| Formula | Case | Theory | Remark | Shift in bulk-based ionization potential from the bare-slab value (averaged over both surfaces) [eV] |
|---|---|---|---|---|
| Pca2_1 ZrO2 (101) slab in vacuum (8 cation layers) | bulk P along [001], NH-substituted surfaces (3 O replaced per 37 Å² on each) | r2SCAN+rVV10 | not checked against measurements; the bare film is only metastable; it may have no barrier to the lower form; sensitive to the arrangement of H; only metastable | -0.92 |